According to r2SCAN+rVV10, ordered SnPtS₃.₅Se₀.₅ (space group Cm, no. 8) has a calculated smallest direct gap of 1.590 eV.
At the HSE06@PBE level, ordered K₂Se₀.₂₅S₀.₇₅ (space group Pm3̄m, no. 221) shows a calculated smallest direct gap of 3.109 eV.